Computed values

Al5P2As3 (100) surface [I-4m2, No. 119], 4.0 Å film; r2SCAN+rVV10; CBM depth below vacuum 3.68 eV
GeSi2N4 (010) surface [P2_1/m, No. 11], 5.9 Å film; PBE; CBM depth below vacuum 4.48 eV
SnSi2Ge3 (100) surface [Pmn2_1, No. 31], 4.0 Å film, hydrogen-capped; PBEsol; CBM depth below vacuum 3.05 eV
Al3P2As (11-20) surface [P3m1, No. 156], 7.8 Å film; LDA; CBM depth below vacuum 4.50 eV
titanium disulfide (TiS2) [I-42d, No. 122], (110) surface plane, 9.6 Å film; HSE06 (remark: doubtful: the cells may differ in a second way, such as a distortion that only some of them made, so their differences needn't come from the stated change); CBM depth below vacuum 4.93 eV
Al4P3As (010) surface [Cm, No. 8], 7.8 Å film; rSCAN; CBM depth below vacuum 4.39 eV
magnesium orthostannate (Mg2SnO4) [Pbam, No. 55], (010) surface plane, 9.8 Å film; PBE0@PBE; CBM depth below vacuum 2.92 eV
Bi4Se3Te3 [P2/m, No. 10], isolated sheet, 1 layer; PBE+D3(BJ); CBM depth below vacuum 4.61 eV
A-type lanthanum oxide (10-11) surface, 11.8 Å film; r²SCAN; CBM depth below vacuum 0.84 eV [lab value: La2O3 (P-3m1): electron affinity 1.9 eV]
Ca4PSbO (100) surface [I4mm, No. 107], 9.1 Å film; LDA; CBM depth below vacuum 1.81 eV
aluminum nitride (AlN), (10-10) thin film, about 8 Å thick; PBEsol; CBM depth below vacuum 3.13 eV
lead(II) oxide (PbO) [P4/nmm, No. 129], isolated sheet, 1 layer; LDA; CBM depth below vacuum 2.40 eV
rock-salt cesium chloride (001) surface [Fm-3m, No. 225], 10.4 Å film; r2SCAN+D3(BJ); CBM depth below vacuum 0.66 eV
Bi4Se5Te [C2/m, No. 12], isolated sheet, 2 layers; PBE+D3(BJ); CBM depth below vacuum 5.00 eV
zinc-blende HgSe [F-43m], (110) surface, 6.6 Å film; PBE+D3(BJ); CBM depth below vacuum 4.57 eV
In2GaAs3 (100) surface [I-4m2, No. 119], 8.4 Å film; HSEsol; CBM depth below vacuum 3.82 eV